## NaCrSe2 (P-3m1)
r2SCAN meta-GGA results
remark: doubtful
calculated max. energy gap near E_F: 1.060 eV
calculated energy gap between occupied and unoccupied states: 1.060 eV

## Y3Sc7 (C2/m)
SG4 results
remark: doubtful: it includes the strain energy of another functional's geometry
E_f: 0.1 eV/atom

## HfAg (P4/nmm), (001) face, 6.5 Å film
GAM results
work function Φ: 3.8 eV

## Fe2Ir9Rh (P4/mmm), neutral rhodium vacancy, 48-atom cell, from the pure elements
MS0 results
remark: doubtful: it includes the strain energy of another functional's geometry
ΔE_f: 2.3 eV

## TiTaWRu (P4mm)
r2SCAN+rVV10 results
E_f: -0.4 eV/atom

## Fe6CoPd3Ni2 (P4mm)
r2SCAN+rVV10 results
density of states N(E) averaged over approximately E_F ± 0.4 eV: 0.661 states/eV per atom
spin polarization near the Fermi level: -62.00 %
maximum site-projected spin moment: 3.251 Bohr magnetons

## SrAu2Ga (P6_3/mmc), cadmium replacing gold, 1 in 16
r2SCAN meta-GGA results
length of lattice vector a: 4.532 Å
unit-cell edge length c: 10.65 Å
mean distance between the dopant and its 10 nearest neighbours: 3.078 Å
change in cell volume per atom: 0.518 %

## SrRuRhSi2 (I-4m2), (100) face, 8.3 Å film
DFT-LDA results
calculated energy band gap: 0.0 eV

## Hf4S5Te3 (Pm), neutral sulfur vacancy (site 1 of 5), 24-atom cell
HSE06+D3(BJ) results
calculated max. energy gap near E_F: 0.293 eV
calculated energy gap between occupied and unoccupied states: 0.293 eV

## Ta3Mo5 (R3m)
SG4 results
density of states N(E) averaged over approximately E_F ± 0.4 eV: 0.573 states/eV per atom

## LaCu4Al8 (Immm), neutral aluminum self-interstitial, 26-atom cell
HSE06 hybrid DFT results
density of states N(E) averaged over approximately E_F ± 0.4 eV: 0.293 states/eV per atom

## Pd6Ag5Sn (P2/m), neutral palladium-on-silver antisite defect (next to 4 Ag and 8 Pd), 24-atom cell
WC results
density of states N(E) averaged over approximately E_F ± 0.4 eV: 0.418 states/eV per atom